Crystal; Case; Functional; Remark; Desorption energy of the gaseous product [eV]
otherwise clean Si(001)-(2×1) with one subsurface Ge atom directly below the reaction site; reaction H* + H* → H2(g) (recombinative desorption) at neighbouring atoms of two dimers in one row (Si-H and Si-H), 2.36 nm² cell; rev-vdW-DF2//r²SCAN+rVV10; "not checked against measurements; a bare dimer is flat rather than buckled in some state; includes a rearrangement after desorption"; -0.46